Simulation summary

A neutral Co vacancy defect in TiCoPtGa (R3m) (32-atom cell, from the pure elements) was studied in SevenNet-l3i5 (machine-learned potential), where its defect formation enthalpy ΔHf equals 0.1 eV.